At the r2SCAN+rVV10 level, NaTlSr2Br6 in R3 shows a valence-band separation Ev1 − Ev2 of 0.67 eV. According to r2SCAN meta-GGA, RbAuF6 in R-3m has a valence-band separation Ev1 − Ev2 of 0.05 eV.